Computed values

With DFT-r2SCAN, we obtain for triclinic Cu2ZnSnSeS3 (P1) a root-mean-square displacement of Cu along one axis at 298 K of 0.127 Å, a root-mean-square displacement of Zn along one axis at 298 K of 0.111 Å, a root-mean-square displacement of Sn along one axis at 298 K of 0.095 Å, a root-mean-square displacement of Se along one axis at 298 K of 0.097 Å and a root-mean-square displacement of S along one axis at 298 K of 0.098 Å. Calculations on orthorhombic GdMn2O5 with r2SCAN+U yield a root-mean-square displacement of Gd along one axis at 298 K of 0.061 Å, a root-mean-square displacement of Mn along one axis at 298 K of 0.057 Å and a root-mean-square displacement of O along one axis at 298 K of 0.071 Å. With r2SCAN+rVV10, we obtain for rhombohedral chromium disulfide (R3m) a root-mean-square displacement of Cr along one axis at 298 K of 0.076 Å and a root-mean-square displacement of S along one axis at 298 K of 0.083 Å. With DFT-r2SCAN, we obtain for Ta2C (Pbcn) a root-mean-square displacement of Ta along one axis at 298 K of 0.049 Å and a root-mean-square displacement of C along one axis at 298 K of 0.058 Å. With r2SCAN+U, we obtain for perovskite ScVO3 a root-mean-square displacement of Sc along one axis at 298 K of 0.071 Å, a root-mean-square displacement of V along one axis at 298 K of 0.058 Å and a root-mean-square displacement of O along one axis at 298 K of 0.077 Å. Calculations on monoclinic libethenite (copper hydroxide phosphate) with DFT-r2SCAN yield a root-mean-square displacement of Cu along one axis at 298 K of 0.103 Å, a root-mean-square displacement of H along one axis at 298 K of 0.164 Å, a root-mean-square displacement of P along one axis at 298 K of 0.077 Å and a root-mean-square displacement of O along one axis at 298 K of 0.106 Å. Calculations on tetragonal KBC4N4 (I41/a) with DFT-r2SCAN yield a root-mean-square displacement of K along one axis at 298 K of 0.185 Å, a root-mean-square displacement of B along one axis at 298 K of 0.158 Å, a root-mean-square displacement of C along one axis at 298 K of 0.170 Å and a root-mean-square displacement of N along one axis at 298 K of 0.204 Å. With DFT-r2SCAN, we obtain for orthorhombic Ag2GeSeS2 (Cmc21) a root-mean-square displacement of Ag along one axis at 298 K of 0.220 Å, a root-mean-square displacement of Ge along one axis at 298 K of 0.115 Å, a root-mean-square displacement of Se along one axis at 298 K of 0.144 Å and a root-mean-square displacement of S along one axis at 298 K of 0.154 Å.